Q: What does r2SCAN+D3(BJ) give for the (10-11) surface of Ba2N [R-3m] (10.1 Å film)?
A: The average DOS within approximately ±0.2 eV of the Fermi level is 0.462 states/eV per atom.

Task: estimate the MACE-MPA-0 (machine-learned potential) result for delafossite CuLaO₂(112̄0) surface [R3̄m, rhombohedral] (3.9 Å thick).
Answer: surface energy σ 0.68 J/m2

Q: What does MACE-MPA-0 (machine-learned potential) give for the manganese zinc telluride MnZnTe₂ [P3̄m1, trigonal]?
A: The atomic volume is 24.5 A^3/atom.

Task: estimate the DFT-LDA result for the Mo-Co-Pt-Ni compound Mo₄CoPtNi₂ [P4/mmm, tetragonal].
Answer: average DOS within approximately ±0.4 eV of the Fermi level 0.959 states/eV per atom and highest spin magnetic moment among all atomic sites 0.000 Bohr magnetons

Task: estimate the MACE-MPA-0 (machine-learned potential) result for the (110) surface of Fe-Co-Al compound Fe₃Co₂Al [P4/mmm, tetragonal] (5.9 Å thick).
Answer: surface energy σ 2.06 J/m2

Q: What does PET-MAD-S 1.6 (machine-learned potential) give for the aluminum hafnium zirconium carbide Al₄HfZrC₅ [R3m, rhombohedral]?
A: The incompressibility is 177 GPa.

Task: estimate the PET-OMAD-S (machine-learned potential) result for Sc2BC2 [Fmmm].
Answer: atomic volume 11.5 A^3/atom

Q: What does DFT (PBEsol) give for the (100) surface of rutile VO2 [P42/mnm] (9.1 Å film)?
A: The mean nearest-neighbour (NN) spacing is 1.829 Å, the slab thickness d between the centres of the outermost atoms is 8.769 Å and the minimum nearest-neighbour distance is 1.748 Å.

Task: estimate the HSEsol result for the (010) surface of scandium aluminum indium nitride Sc₄AlInN₆ [C2/m, monoclinic] (9.4 Å thick).
Answer: ionization potential (IP) 4.01 eV

Task: estimate the DFT (PBE) result for BiSrO₂I(100) surface [Cmcm, orthorhombic] (8.8 Å thick).
Answer: computed minimum vertical band gap 0.890 eV

Q: What does DFT (PBEsol) give for a neutral Ag vacancy in Ag3Pd [Pm-3m] (32-atom cell, Ag-rich) (remark: doubtful: it includes the strain energy of another functional's geometry)?
A: The formation enthalpy is 1.71 eV.

Task: estimate the DFT (PBE) result for N replacing O (N(O)) in copper(I) oxide [Cmme, orthorhombic] (+2.4% biaxial strain in the (110) plane, 1/8 doping).
Answer: length of lattice vector a 5.797 Å, b lattice parameter 6.239 Å, lattice constant c 4.412 Å, avg. dopant–NN distance (4 neighbors) 1.823 Å and change in cell volume per atom -0.680 %